Calculated properties

With r²SCAN, we obtain for the substitutional-interstitial Ag-O pair (Ag on the Cu site) in copper (Cu) in Fm3̄m, No. 225 (supercell of 108 sites, pair distance 4.03 Å, 1 shared host neighbour, O with 6 neighbouring Cu) a change in relaxation volume upon pair formation of -0.2 Å³, a max. displacement of a matrix atom of 0.20 Å, an Ag Bader charge of -0.17 e, a minimum Ag-Cu distance of 2.54 Å, an offset Δr(Ag) from the lattice site of 0.03 Å and an O Bader charge of -1.14 e.